First-principles data

DD-PBE0 on HSE06 geometries run on bixbyite indium oxide, Ag substitutional on In, charge -1, spin 1/2, on the In site with 6 O at a mean 2.19 Å, about C2 symmetry, nucleus: In with 6 O at 2.13 to 2.25 Å, 3.43 Å from the atom with the most spin, mean of 2 alike finished: NQCC of ¹¹⁵In = 160 MHz, net spin within the atom's Voronoi cell = -0.001 electrons
HSE06 run on InGaZnO4 (P2/m), Mg on Zn's site next to W on In's site, Ga and Zn ordered in rows, charge +1, spin 1, on the In site with 6 O at a mean 2.19 Å, about C1 symmetry, nucleus: In with 6 O at 2.14 to 2.24 Å, 3.34 Å from the atom with the most spin, mean of 2 alike (remark: sensitive to the k-mesh) finished: NQCC of ¹¹⁵In = 155 MHz, EFG asymmetry parameter η = 0.59, net spin within the atom's Voronoi cell = 0.018 electrons, Ns↑ − Ns↓ in the atom's PAW sphere = 0.017 electrons, net p-electron spin within the atom's projector augmented-wave sphere = 0.005 electrons, d-orbital spin population in the atom's PAW sphere = 0.001 electrons